First-principles data

- orthorhombic LiHg<sub>2</sub>S<sub>2</sub>I in #36: HSE calculated minimum direct band gap 1.95 eV
- BaEr2Si3O10 in P21/m: r²SCAN density ρ 5.57 g/cc, energy above the lowest-energy combination of other phases -9 meV atom⁻¹
- Sc5Pt4Si6 in Immm: r²SCAN density ρ 7.85 g/cc, energy above the lowest-energy combination of other phases -19 meV atom⁻¹, cohesive energy (E<sub>coh</sub>) 5.88 eV atom⁻¹, DOS at the Fermi level 0.27 per eV per atom
- orthorhombic K<sub>2</sub>GeO<sub>3</sub> in #36: r²SCAN volume 18.1 Å^3/atom